Calculated properties

- In2MnTi2S6 [C2/m]: r2SCAN near-Fermi-level density of states (DOS, window half-width ≈ 0.4 eV) 0.329 states/eV per atom, spin polarisation in the vicinity of the Fermi level 13.62 %, maximum local spin moment 4.278 Bohr magnetons
- cubic TaCoNiAl [F-43m, cubic], zirconium incorporated on the tantalum sublattice (Zr_Ta), 1 of 8 replaced: r2SCAN near-Fermi-level density of states (DOS, window half-width ≈ 0.4 eV) 0.586 states/eV per atom, spin polarisation in the vicinity of the Fermi level -47.50 %, total spin moment per cell 12.49 Bohr magnetons, maximum local spin moment 1.312 Bohr magnetons
- orthorhombic HfNb2Ge [Cmcm, orthorhombic]: r2SCAN-L (remark: doubtful: it includes the strain energy of another functional's geometry) E_form -0.43 eV per atom
- (010)-oriented orthorhombic BeZnSe2 surface [Pmc21, orthorhombic], slab thickness = 13.2 Å: HSE06 ionisation energy 6.19 eV
- rhombohedral Mo2O3 [R-3c, rhombohedral]: SOGGA (remark: doubtful: it includes the strain energy of another functional's geometry) E_form -1.80 eV per atom
- cubic PtAg3 [Pm-3m, cubic]: LDA near-Fermi-level density of states (DOS, window half-width ≈ 0.4 eV) 0.369 states/eV per atom
- La4SbSe2S [Imma], (110) surface, 12.2 Å film: PBEsol vacuum work function 2.79 eV
- HfPdCu [P4/nmm], Ag substituting for Pd, 1 in 8: r2SCAN substitution energy 1.37 eV